Calculations on ordered Ti₀.₅Hf₀.₅ [Pmm2] with PBE (remark: doubtful: it includes the strain energy of another functional's geometry) yield a formation energy per atom of 0.02 eV/atom.
Calculations on Sb₂GaP₂As [Cm] (on the lattice of In2GaP2As) with PBE yield a mean nearest-neighbour distance of 2.510 Å and a mean distance between the antimony site and the 4 closest atoms of 2.780 Å.
Calculations on Sn₃N₄ [P31c] (+2.4% uniaxial strain along [1-100]) with PBEsol yield a strain energy per atom of 3.728 meV/atom and a uniaxial normal stress (compression negative) of 2.996 GPa.
Calculations on LaBi₂ [Cmce] (+1% biaxial strain in the (010) plane) with PET-OMat-S (machine-learned potential) yield a volume per atom of 34.1 Å^3/atom.